Computed values

[GGA-PBE] cubic LaAu (Pm-3m): net magnetic moment μ = 0.00 Bohr magnetons per atom
[r2SCAN+U] tetragonal SrCrO2 (P4/mmm): net magnetic moment μ = 0.00 Bohr magnetons per atom
[r2SCAN+U] Pb2MnSiO6 (P21): net magnetic moment μ = 0.00 Bohr magnetons per atom
[r2SCAN meta-GGA] Ni9H (P-3m1) (remark: the magnetic order is undecided): net magnetic moment μ = 0.60 Bohr magnetons per atom
[r2SCAN+U] monoclinic Fe6O5Cl8 (C2/m): net magnetic moment μ = 0.00 Bohr magnetons per atom
[HSE06 hybrid DFT] monoclinic Tl4Ca3O9 (C2/m): net magnetic moment μ = 0.00 Bohr magnetons per atom
[GGA-PBE] cubic ErTmPdPt (F-43m) (remark: 4f moments left out): net magnetic moment μ = 0.00 Bohr magnetons per atom
[r2SCAN+rVV10] CsNbBr6 (F-43m): net magnetic moment μ = 0.00 Bohr magnetons per atom
[r2SCAN meta-GGA] cubic TlRhF3 (Pm-3m): net magnetic moment μ = 0.20 Bohr magnetons per atom
[r2SCAN meta-GGA] cubic Zn3WN4 (P-43m): net magnetic moment μ = 0.00 Bohr magnetons per atom
[r2SCAN+rVV10] WSeICl2 (Immm): net magnetic moment μ = 0.00 Bohr magnetons per atom
[r2SCAN meta-GGA] orthorhombic UFeAl (Cmcm): net magnetic moment μ = 0.11 Bohr magnetons per atom
[r2SCAN meta-GGA] Y3AsTe2Cl2 (Cmmm): net magnetic moment μ = 0.00 Bohr magnetons per atom
[r2SCAN+U] tetragonal MnCl2 (P4_2/mnm): net magnetic moment μ = 0.00 Bohr magnetons per atom
[r2SCAN meta-GGA] Ca3Ac2Ta2N6 (I4/mmm): net magnetic moment μ = 0.00 Bohr magnetons per atom
[r2SCAN meta-GGA] tetragonal InGaTe5 (I-4): net magnetic moment μ = 0.00 Bohr magnetons per atom